Calculated properties

With LDA, we obtain for ZrSiC2 (R3m) (remark: doubtful: it includes the strain energy of another functional's geometry) a heat of formation of 0.05 eV atom⁻¹.

With GGA-PBE, we obtain for stannic oxide (P6_422) a heat of formation of -1.26 eV atom⁻¹. In the lab, SnO2 (rutile, P42/mnm) shows a formation enthalpy of -138.8 kcal/mol, or -2.006 eV/atom.

Calculations on Sc6In2CN (Fm-3m) with LDA yield a heat of formation of -1.10 eV atom⁻¹.

Calculations on BiInSb2Te6 (Cm) with PET-OMAD-S (machine-learned potential) (remark: doubtful: it includes the strain energy of another functional's geometry) yield a heat of formation of -0.19 eV atom⁻¹.